Computed values

Compound; Space group; lab value; Functional; Result
ZrNbAg; P4/nmm; -; r²SCAN; "density 8.41 g/cm³; formation energy with respect to competing phases 8 meV/atom; cohesion energy 5.07 eV per atom; N(EF) 0.83 per eV per atom"
clinopyroxene ZnSiO3; C2/c; ZnSiO3 (amorphous): density 3.86 g/cm³ (glass); r²SCAN; "density 4.24 g/cm³; formation energy with respect to competing phases 28 meV/atom; cohesion energy 5.40 eV per atom"
intermetallic Li5Ca2Zn12; R-3m; -; r2SCAN+rVV10; "density 4.96 g/cm³; formation energy with respect to competing phases 30 meV/atom; cohesion energy 1.93 eV per atom; N(EF) 0.33 per eV per atom"
AuBe8Sn3Si4As16; I-4; -; r²SCAN; "density 4.95 g/cm³; formation energy with respect to competing phases 60 meV/atom; cohesion energy 3.57 eV per atom; N(EF) 0.19 per eV per atom"